NaBeP (P4/nmm), (100) surface, 11.2 Å film / WC / ionization potential (IP) 3.65 eV
KFeMo2O8 (P-3m1), (10-10) surface, 9.8 Å film / r2SCAN+rVV10 (remark: doubtful: it includes the strain energy of another functional's geometry) / γ_surf 1.84 J/m^2
orthorhombic Ta3Nb3As2P4 (#44) / r2SCAN+SOC / DOS within ~0.4 eV of EF 0.188 states/eV per atom
monoclinic Ta2Nb5 (#12), neutral niobium on the tantalum site (NbTa), supercell of 28 atoms / GGA-PBEsol / DOS within ~0.4 eV of EF 1.353 states/eV per atom
(110)-oriented cubic TiIrPdCu surface (#216), d_slab = 4.3 Å / r2SCAN+SOC / DOS within ~0.2 eV of EF 0.568 states/eV per atom
orthorhombic ordered In0.25Al0.75As0.25P0.75 (#25) / evGW0@r2SCAN / theoretical E_gap 2.23 eV
(11-20)-oriented trigonal WAlN2 surface (#156), d_slab = 4.5 Å / HSE / theoretical E_gap 0.45 eV
(001)-oriented tetragonal K2TlVSe4 surface (#121), d_slab = 19.1 Å / r²SCAN / γ_surf 0.20 J/m^2
(101)-oriented tetragonal Sc3Ni2Ga surface (#123), d_slab = 12.0 Å / GGA-PBEsol / electron work function 3.71 eV
RbKAlF5 (Pmmm), Cl substituting for F (2-fold site), 1 in 20 / LC-ωPBE / theoretical widest gap in the density of states around EF 12.81 eV / theoretical E_gap (HOMO-LUMO) 12.81 eV
monoclinic YHf2Ni9 (#12), neutral hafnium on the nickel site (HfNi) (site 3 of 3), vs. pure elements, 36 atoms/cell / PET-OMat-S (machine-learned potential) / defect formation enthalpy ΔHf 0.86 eV
monoclinic Ca4PBr5 (#12), germanium replacing phosphorus (GeP), on 1 of 4 sublattice sites / GGA-PBEsol / cell spin magnetic moment 1 Bohr magnetons / max. atomic spin moment ms 0.366 Bohr magnetons
(11-20)-oriented 6R-calcium disilicide surface (#166), d_slab = 7.7 Å / mBEEF / electron work function 3.66 eV
NbMo2Pt4Al4 (Cm), neutral Pt vacancy (next to 2 Al, 2 Mo, 2 Nb and 6 Pt), 33-atom cell, from the pure elements / GGA-PBEsol / defect formation enthalpy ΔHf 2.32 eV
(010)-oriented orthorhombic ordered Sc0.6Ga0.4N surface (#71), d_slab = 6.7 Å / HSE / theoretical E_gap 1.98 eV
monoclinic Sc3BiS6 (#11) / DFT-LDA / electron band mass 0.97 m_e
monoclinic LaFeCuAl5 (#5) / GGA-PBEsol / DOS within ~0.4 eV of EF 0.534 states/eV per atom
orthorhombic ordered Sn0.5Ge0.5O2 (#47), lead replacing tin (PbSn) (site 2 of 2), on 1 of 6 sublattice sites / GGA-PBEsol / substitution energy E_sub 3.23 eV
tetragonal ordered Cs0.5K0.5CaBi (#99) / HSE / arithmetic mean of the Voigt and Reuss shear moduli 8.08 GPa / VRH Young's modulus 20.90 GPa / single-crystal elastic constant C11 35.74 GPa / single-crystal elastic constant C12 4.50 GPa / single-crystal elastic constant C13 11.52 GPa / single-crystal elastic constant C33 25.19 GPa
trigonal ordered WS1.5Se0.5 (#156), phosphorus replacing selenium (PSe), on 1 of 4 sublattice sites / r2SCAN+D3(BJ) / substitution energy E_sub 1.33 eV
trigonal KAgOsCl6 (#149), selenium replacing chlorine (SeCl), on 1 of 18 sublattice sites / r2SCAN+rVV10 (remark: doubtful: it includes the strain energy of another functional's geometry) / substitution energy E_sub 1.34 eV
tetragonal CaMgY2 (#99), neutral yttrium on the magnesium site (YMg), vs. pure elements, 32 atoms/cell / PET-OMat-S (machine-learned potential) / defect formation enthalpy ΔHf 0.72 eV
orthorhombic Al7As4Sb3 (#44) / GGA-PBEsol / length of lattice vector a 4.161 Å / lattice parameter b 29.14 Å / lattice parameter c 5.864 Å
tetragonal WCrCo2 (#123), neutral carbon interstitial (C_{i}), supercell of 32 atoms / HISS / DOS within ~0.4 eV of EF 0.287 states/eV per atom